Simulation summary

Compound  Symmetry  System  Functional  Remark  Result
Ag(111) (clean surface)  -  ordered monolayer of the thiol C11H24S (R-SH → RS* + ½ H2, R = undecyl), molecules packed at 5.56 per nm², 2 to a cell  optB88-vdW on rev-vdW-DF2 geometries  this kind of calculation missed its lab check; without the metal adatoms that real thiolates bind; such changes were mostly too negative; noisy by about 0.05 eV  coating-induced work function change -0.89 eV
Al2Pt  Fm-3m  native Al interstitial  PBEsol  not checked against measurements  effective formation energy at 300 °C and exact stoichiometry 0.36 eV
an intermediate of the gas-phase ligand exchange NbBr5 + Al(CH3)3 → Nb(CH3)Br4 + Al(CH3)2Br  -  singlet, with both the old and the new bonds  ωB97X-D3(BJ)  -  molar entropy at 298 K and 1 bar referenced to the isolated reactants -191.0 J/(mol K); internuclear distance R(Nb–H) of the additional bond between the two reactant fragments 2.29 angstrom; Mayer bond order of the additional Nb–H bond between the two reactants 0.14; total Hirshfeld charge of the reactant 1 fragment 0.07 e
parallel bilayer of CdI2-type CaCl2 on InSe midway between AbbA BcA and AbbA CaB stacking  -  atomic planes listed from the bottom, A/B/C for anions, layers strained to share one in-plane unit cell  optB86b-vdW  not checked against measurements; sensitive to the choice of valence shells  stacking energy relative to AbbA BcA 13.75 meV per unit cell; interlayer distance between facing atomic planes 3.181 angstrom
amorphous HfO2 with 6.7 OH per nm²  -  tetrakis(tert-butoxo)hafnium adsorbed on a full inhibitor layer of trimethoxy(propyl)silane (bound by Si(nPr)(OMe)3 + H* → SiC5H13O2* + CH4O; 2.5 per nm²), less one molecule per cell,, 1.19 nm² cell  rev-vdW-DF2//r²SCAN+rVV10  not checked against measurements; crowded by its periodic images; one patch of a glass that a learned potential made  adsorption energy for molecular (undissociated) adsorption, negative if favorable -1.02 eV
bare NiSi(010), in the setting Pnma, whose b is the shortest axis  -  N atom (bonded to H and 2 C, and to Si of the surface) of intact adsorbed HNEt2, coverage 0.89 per nm²  r²SCAN on r²SCAN+rVV10 geometries  the thin slab distorts; the surface is metastable, as it has a lower form  ground-state q_Bader(N) -1.36 e; Bader atomic charge q(N) in the core-hole final state, hole charge counted -1.31 e; screening electrons gained by the adsorbate with the core hole (Bader count, which overstates charge transfer) 0.38
GaPtZr  P-62c  after r2SCAN structural relaxation  LAK  -  Sharvin conductance per unit area through the (0001) plane 0.309 ×10¹⁵ S/m²; Sharvin conductance per unit area through the (10-10) plane 0.117 ×10¹⁵ S/m²; Sharvin conductance per unit area through the (11-20) plane 0.120 ×10¹⁵ S/m²; Sharvin conductance per unit area through the (10-11) plane 0.215 ×10¹⁵ S/m²
bare W(110)  -  reaction MoO2Cl2 → MoO2Cl* + Cl* at a full inhibitor layer of acetic acid (bound by AcOH → C2H3O2* + ½ H2; 7.4 per nm²), 1.48 nm² cell  rev-vdW-DF2//r²SCAN+rVV10  not checked against measurements; from a constrained structure, not a true saddle; the adsorbed precursor is ionized, so this holds only at about one per cell; the inhibitors move aside, over an unknown barrier  activation barrier from the adsorbed state 1.79 eV